DFT results

## Ga4N3Sb (P3m1, no. 156)
DFT (r2SCAN) results
density: 5.878 g/cm³
mean distance to the nearest neighbour: 2.043 Å
lattice constant a: 3.167 Å
lattice constant c: 14.40 Å
mean distance from the Sb site to its 4 nearest neighbours: 3.053 Å

## WIr2Si2 (P-3m1)
DFT (r2SCAN) results
density: 14.02 g/cm³
mean distance to the nearest neighbour: 2.450 Å
lattice constant a: 4.079 Å
lattice constant c: 5.132 Å
mean distance from the W site to its 6 nearest neighbours: 2.596 Å

## Sr2Ga2Al (Immm, no. 71)
DFT-PBEsol results
density: 4.211 g/cm³
mean distance to the nearest neighbour: 2.877 Å
lattice constant a: 4.211 Å
lattice constant b: 6.663 Å
lattice constant c: 9.605 Å
mean distance from the Ga site to its 10 nearest neighbours: 3.183 Å

## Ba2HoSbO6 (Fm-3m), -1.5% biaxial strain in the (001) plane
DFT-PBEsol results
remark: not the ground state
density: 7.546 g/cm³
mean distance to the nearest neighbour: 2.188 Å
shortest distance from O to its first shell of neighbours: 1.969 Å
longest distance from O to its first shell of neighbours: 2.222 Å
strain normal to the (001) plane: 0.878 %

## Fr2Au2SeS (Amm2, no. 38)
DFT (r2SCAN) results
density: 7.061 g/cm³
mean distance to the nearest neighbour: 2.790 Å
mean distance from Se to its 2 nearest neighbours: 2.439 Å
mean distance from S to its 2 nearest neighbours: 2.319 Å

## FeVO4 (F222)
DFT (r2SCAN) results
density: 4.328 g/cm³
mean distance to the nearest neighbour: 1.876 Å
lattice constant a: 5.224 Å
lattice constant b: 5.225 Å
lattice constant c: 9.603 Å
mean distance from the V site to its 6 nearest neighbours: 1.867 Å
experiment: FeVO4 (P-1): density = 3.6 g/cm³

## ZnIn3AsTe4 (P1, no. 1)
DFT (r2SCAN) results
density: 5.562 g/cm³
mean distance to the nearest neighbour: 2.633 Å
lattice constant a: 6.199 Å
lattice constant b: 7.570 Å
lattice constant c: 7.597 Å
mean distance from the Te site to its 3 nearest neighbours: 2.787 Å

## ScInN2 (P-3m1, no. 164)
DFT (r2SCAN) results
density: 6.460 g/cm³
mean distance to the nearest neighbour: 2.285 Å
lattice constant a: 3.249 Å
lattice constant c: 15.84 Å
mean distance from the In site to its 6 nearest neighbours: 2.317 Å